Computed values

We ran optB86b-vdW on LuTaN2O in Ima2 (remark: doubtful: it includes the strain energy of another functional's geometry) and found that its E_form is -2.1 eV/atom.

We ran GGA-PBEsol on InBa2Si3 in No. 8 (on the lattice of Ba2InGa3) and found that its N(E) within ~0.2 eV of EF is 0.589 states/eV per atom, its direction-averaged Drude plasma frequency is 2.493 eV and its direction-averaged ρλ is 28.82 10⁻¹⁶ Ω m².

When GaMn2Cr in No. 225 is calculated with SOGGA (remark: doubtful; without LO-TO splitting), the ω_max(Γ) is 290 cm⁻¹.

We ran HSE on LaAg2Ca in No. 71 and found that its N(E) within ~0.4 eV of EF is 0.635 states/eV per atom and its max. Γ phonon freq. (computed cell) is 167.0 cm⁻¹.

When CsCl-type CsI in No. 221 is calculated with DFT-LDA, the bulk modulus K is 17 GPa. Experiment gives it a bulk modulus of 12.47 GPa (CsCl structure, Murnaghan fit to 45 kbar, piston displacement compression).

We ran GGA-PBEsol on In2AlAs2Bi in Imm2 and found that its polycrystalline shear modulus in the Voigt-Reuss-Hill approximation is 23.70 GPa, its Young's modulus (Voigt–Reuss–Hill average) is 61.56 GPa, its VRH Poisson's ratio is 0.299, its vL (polycrystal) is 3.766 km s⁻¹, its polycrystalline transverse sound velocity is 2.017 km s⁻¹ and its Debye temperature derived from elastic moduli is 217.7 K.

When Ni4ZrTi2Sb4 in No. 121 is calculated with GGA-PBEsol, the minimum optical phonon frequency ω_min at the Γ point (imaginary modes negative) is 102.4 cm⁻¹.

When Al4InSbAs4 in No. 44 (+1% biaxial strain in the (001) plane) is calculated with GGA-PBEsol, the cell volume per atom is 25 A^3/atom.

We ran BEEF-vdW on GaSiO3 in P-31m and found that its C13 is 62.44 GPa, its C33 is 197.7 GPa, its C44 is 44.40 GPa, its VRH Poisson's ratio is 0.272, its vL (polycrystal) is 7.649 km s⁻¹ and its polycrystalline transverse sound velocity is 4.278 km s⁻¹.

We ran PET-MAD-S 1.6 (machine-learned potential) on KGeH3 in P21/m and found that its bulk modulus K is 11 GPa.

We ran GGA-PBEsol on Al3PAs2 in No. 186 (-1% uniaxial strain along [1-100]) (remark: without LO-TO splitting) and found that its ω_max(Γ) is 448 cm⁻¹.

When hexagonal CoMnGe in No. 194 is calculated with HSE03 (remark: without LO-TO splitting), the ω_max(Γ) is 267 cm⁻¹.

When AuPdTi2 in No. 225 (on the lattice of Sc2PdAu) is calculated with HSE12s, the computed electronic band gap is 0.0 eV.

We ran r²SCAN on AlGa2PN2 in No. 156 and found that its density is 4.460 g/cc, its average nearest-neighbor distance ⟨dNN⟩ is 1.987 Å, its unit-cell parameter a is 3.391 Å, its unit-cell edge length c is 8.427 Å and its mean bond length between the N site and its 4 nearest neighbours is 2.015 Å.

When AsSb3Se3Te3 in Pm is calculated with HSE, the computed Eg^dir is 0.540 eV.

We ran MS2 on PbSrSSe in No. 123 and found that its E_form is -1.4 eV/atom.

When SnVS3Te in No. 156 is calculated with HSE06+D3(BJ), the total magnetic moment per atom is 0.2 Bohr magnetons per atom.

We ran r²SCAN on Au2CuY in No. 139 (on the lattice of YPtAu2) and found that its ab-plane ρ × λ is 11.76 10⁻¹⁶ Ω m² and its ρ × λ parallel to the c axis is 19.10 10⁻¹⁶ Ω m².

When Rh3La2Ge in No. 166 (on the lattice of Y2Rh3Ge) is calculated with r²SCAN, the ρ × λ parallel to the c axis is 10.15 10⁻¹⁶ Ω m².

When PtS in No. 131 (+2% uniaxial strain along [100], other dimensions held) is calculated with rVV10, the ΔE vs. the undeformed cell is 4.360 meV per atom and the uniaxial stress (tension positive) is 3.574 GPa.

We ran optB88-vdW on V3S2Se4 in No. 164 (remark: doubtful: it includes the strain energy of another functional's geometry) and found that its E_form is -0.9 eV/atom.

When Pd2Ti in No. 139 is calculated with MEAM (force field), the minimum optical phonon frequency ω_min at the Γ point (imaginary modes negative) is 162.1 cm⁻¹.

When RuLiF6 in No. 149 (+1% biaxial strain in the (11-20) plane) is calculated with vdW-DF-C09, the cell volume per atom is 12 A^3/atom.

When Ga2ZnMgSr in No. 119 (at 2 GPa) is calculated with optB88-vdW, the cell volume per atom is 21 A^3/atom.